DFT results

Co2Fe5 in I4/mmm | DFT (r2SCAN) | imaginary part of the interband dielectric function at 0.5 eV: 53 | imaginary part of the interband dielectric function at 0.75 eV: 34 | imaginary part of the interband dielectric function at 1 eV: 29 | imaginary part of the interband dielectric function at 1.25 eV: 22 | imaginary part of the interband dielectric function at 1.5 eV: 20 | imaginary part of the interband dielectric function at 2 eV: 18
Rh3Y4Zn in P4/mmm | DFT (r2SCAN) | elastic stiffness constant C11: 148 GPa | elastic stiffness constant C12: 74.3 GPa | elastic stiffness constant C13: 78.2 GPa | elastic stiffness constant C33: 144 GPa | elastic stiffness constant C44: 36.5 GPa | elastic stiffness constant C66: 24.3 GPa
N9Sb in P-1, recoil-free γ-ray resonance absorption by antimony-121 | r2SCAN+rVV10 | Sb isomer shift relative to InSb: -6.82 mm/s | signed quadrupole coupling constant (QCC) of Sb: 12.99 mm/s | EFG tensor eigenvalue Vzz for Sb: -29.6 ×10²¹ V/m² | quadrupole asymmetry parameter for antimony: 0.13
EuNi2PSi in I4mm | DFT (r2SCAN) | Ni–P nearest-neighbor distance: 2.29 angstrom | Ni–Si nearest-neighbor distance: 2.30 angstrom | Eu–P nearest-neighbor distance: 3.05 angstrom
AlMn2 in I4/mmm | DFT (r2SCAN) | ⟨ε2^inter⟩ (800–2500 nm): 29
Ac2CeCuS5 in Cmc21 | DFT (r2SCAN) | total DOS at the Fermi energy calculated with SOC: 0.19 per eV per atom
Ga2LuPd in Cmcm | DFT (r2SCAN) | atomic volume: 17.6 Å³ per atom
B2NaO6RaSc in R-3 | hybrid DFT (HSE06) | theoretical minimum direct band gap: 5.35 eV | theoretical band gap with SOC: 5.35 eV | theoretical lowest direct energy gap with spin–orbit effects: 5.35 eV
Ba8La in I4/mmm | DFT (r2SCAN) | saturation magnetisation μ_0M_s: 0.024 T | electron spin polarisation at εF: 57 %
TlPaOBr4 in C2/m | r2SCAN+rVV10 | formation enthalpy: -1.92 eV per atom
EuGe2LaO7 in C2 | r2SCAN shifted to the HSE06 gap | n∞: 1.74 | optical permittivity ε_opt: 3.02 | refractive index at a wavelength of 589 nm: 1.76 | birefringence Δn at long wavelengths: 0.048 | 589 nm birefringence: 0.050 | Abbe's number: 44
Ca2Ga5Zn3 in Ibam | DFT (r2SCAN) | resistivity × MFP, worst axis: 17.7 ×10⁻¹⁶ Ω m²